First-principles data

1. Ag4TeO4S in #198: vdW-DF2 (remark: doubtful: it includes the strain energy of another functional's geometry) enthalpy of formation -0.69 eV atom⁻¹
2. Na2KCsTe2 in #164: DFT-PBEsol enthalpy of formation -0.98 eV atom⁻¹
3. In2Mg4N in #141: DFT-PBEsol enthalpy of formation -0.36 eV atom⁻¹
4. Cd2Ca4AsPSb2 in #8: TPSS enthalpy of formation -0.90 eV atom⁻¹
5. Nb2Al2SrBaO10 in #5: DFT-PBEsol enthalpy of formation -2.98 eV atom⁻¹
6. Pd2Co4Fe2Mn in #156: mBEEF (remark: doubtful: it includes the strain energy of another functional's geometry) enthalpy of formation 0.04 eV atom⁻¹
7. Ti2Ca2S5O in #42: hybrid DFT (HSE06) enthalpy of formation -1.86 eV atom⁻¹
8. Co2PtNi3Al6 in P2/m: DFT-PBEsol enthalpy of formation -0.68 eV atom⁻¹
9. Pt3Ag in R-3m: PET-OMat-S (machine-learned potential) enthalpy of formation -0.01 eV atom⁻¹
10. dicalcium nitride hydride in #227: PET-OMat-S (machine-learned potential) enthalpy of formation -0.83 eV atom⁻¹
11. PtLa2As2 in #194: GAM (remark: doubtful: it includes the strain energy of another functional's geometry) enthalpy of formation -0.97 eV atom⁻¹
12. V3GaIn2C3Ge3, two-dimensional (2D) nanosheet: DFT-PBEsol enthalpy of formation 0.29 eV atom⁻¹